First-principles data

monoclinic HfO2, La_Hf, net spin 1 μB at charge 0 and 0 μB at charge -1 by HISS (remark: the host also self-traps holes; such barriers missed their lab check, and real ones can be far lower) => classical capture barrier from the configuration-coordinate curves (hole capture at charge -1) 0.00 eV, Marcus capture barrier (hole capture at charge -1) 0.02 eV